r²SCAN predicts that Zn16PtSc2 (space group R3m, #160) has a reflectance dip wavelength of 500 nm and a R at the reflectance dip of 52 %.
r²SCAN gives CuZrMg (space group I4mm, #107) a reflectance dip wavelength of 510 nm and a R at the reflectance dip of 43 %.
r²SCAN predicts that SnInPd (space group F-43m, #216) has a reflectance dip wavelength of 680 nm and a R at the reflectance dip of 51 %.
r²SCAN predicts that Rh4AsP (space group P4/mmm, #123) has a reflectance dip wavelength of 410 nm and a R at the reflectance dip of 35 %.
r²SCAN gives SnMoTi2 (space group P4/mmm, #123) a reflectance dip wavelength of 460 nm and a R at the reflectance dip of 51 %.
r²SCAN predicts that Pd4ScLa2Si3 (space group P-4m2, #115) has a reflectance dip wavelength of 400 nm and a R at the reflectance dip of 34 %.
r²SCAN predicts that Ga3Pt2RhSc3 (space group P-62m, #189) has a reflectance dip wavelength of 440 nm and a R at the reflectance dip of 45 %.
r²SCAN predicts that Ga2AuRh3 (space group P4/mmm, #123) has a reflectance dip wavelength of 620 nm and a R at the reflectance dip of 53 %.
r²SCAN predicts that SnPd6Ti (space group P4/mmm, #123) has a reflectance dip wavelength of 400 nm and a R at the reflectance dip of 61 %.
r²SCAN gives HfZr2Rh (space group P4/mmm) a reflectance dip wavelength of 390 nm and a R at the reflectance dip of 43 %.
r²SCAN gives Sc4NCl6 (space group Pbam) a reflectance dip wavelength of 460 nm and a R at the reflectance dip of 13 %.
r²SCAN predicts that BaY2AgAu2In3 (space group Amm2) has a reflectance dip wavelength of 520 nm and a R at the reflectance dip of 52 %.